First-principles data

[DD-r2SCANH] CdN6 in C2, at 10 GPa: calculated minimum direct band gap = 3.542 eV
[PBEsol] RbYSTe in R3m: B_0 = 37 GPa